Computed values

CoCu$_{4}$NiAl$_{6}$ (P2/m, No. 10) by DFT-PBEsol => energy relative to the composition-weighted average of Co$_{5}$NiAl$_{6}$ and Cu$_{5}$NiAl$_{6}$ in their P2/m forms -25.61 meV atom⁻¹